DFT results

At the HSE06+D3(BJ) level, trigonal molybdenum tungsten zirconium sulfide (MoWZr2S8) [P3m1, trigonal] shows a theoretical energy band gap of 0.00 eV. According to MGGAC, AlB2-type TiB2 [P6/mmm] has a density of electronic states g(E) within roughly 0.2 eV on either side of the Fermi level of 0.133 states/eV per atom. According to MACE-MPA-0 (machine-learned potential), WC-type TaN (-2.4% biaxial strain parallel to (10-10)) has an elastic strain energy of 31.04 meV/atom and a direction-averaged in-plane stress σ_ip (positive for tension) of -20.08 GPa. At the HLE17 level, rhombohedral zinc tin selenide (ZnSnSe3) [R-3, rhombohedral] shows a hole eff. mass (directional harmonic avg.) of 0.513 mₑ. At the LDA level, HfZr2SSe5 [P3m1] shows a hole eff. mass (directional harmonic avg.) of 0.244 mₑ. According to MACE-MPA-0 (machine-learned potential), orthorhombic HfMnCoPt intermetallic [Pmmm, orthorhombic] has a volume per atom of 14.8 A^3/atom. At the HSE06 level, rhombohedral Rb2K2CdBi2 intermetallic [R-3m, rhombohedral] shows a theoretical direct band gap of 0.949 eV. At the r²SCAN+rVV10 level, rhombohedral Sc4CoAg2Ga intermetallic [R-3m, rhombohedral] (with the lattice vectors of Sc4CoCu2Ga) shows a theoretical energy band gap of 0.00 eV.